| Formula | System | Method | Remark | Reaction energy for defect passivation using H2 molecules as source or sink of atoms, Fermi level at the middle of the amorphous In3GaZn2O8 band gap (exothermic negative) [eV] |
|---|---|---|---|---|
| O-deficient site (V_O) with added H close to the a-Al2O3/a-In3GaZn2O8 interface | distance from interface 1 into the amorphous Al2O3: 1.3 Å | r²SCAN | one site in one model; the defect moves or rebonds away from this site; a lower state of another sort isn't counted; a lower structure may be missing; the passivant doesn't stay bonded at the defect; includes a wider rearrangement of the stack; not checked against measurements | -1.78 |